First-principles data

At the DFT-PBEsol level, the band of the bend of OH bonded to Si (mixed with the rock of CH3 bonded to C; rock of CH2 bonded to C and N; the higher in wavenumber of 2 such; 2 modes per cell) at the reacting site after the step O-H* + SiMe3(NEt2) → O-SiMe2(NEt2)* + CH4 on amorphous SiO₂ with 4.1 OH/nm² (1.5 nm² per periodic cell) (remark: not checked against measurements; one small patch, and a learned potential made the glass; the product may have lower forms; rough, from few k-points) shows an infrared band strength per cell, summed over the two in-plane axes of 210 km/mol.